Computed values

When MgPo (F-43m) is calculated with r2SCAN meta-GGA (remark: without LO-TO splitting), the highest zone-center phonon is 220 cm-1.

When AlIn3P2As2 (Pmm2) is calculated with DFT (PBEsol), the volume is 25.3 Å³/atom.

We ran DFT (PBEsol) on Mg4SSeTe2 (Cm) (remark: without LO-TO splitting) and found that its highest zone-center phonon is 334 cm-1.

When hcp Cu (P63/mmc) is calculated with r2SCAN meta-GGA (remark: doubtful: two programs disagree under PBEsol), the bulk modulus is 161 GPa. Measurements on Cu (fcc, Fm-3m) find a bulk modulus of 140 GPa.

We ran WC on Mo3In (Pm-3n) and found that its volume is 16.5 Å³/atom.

When Al3Ga2Ti (P-4m2) is calculated with LDA (VWN), the density of states within about 0.2 eV of the Fermi level is 0.427 states/eV per atom.

We ran DFT (PBEsol) on TiSi3C4 (Amm2) and found that its static dielectric constant is 15.3.

We ran DFT (PBEsol) on InCa2IO6 (R3) (remark: doubtful) and found that its static dielectric constant is 14.3.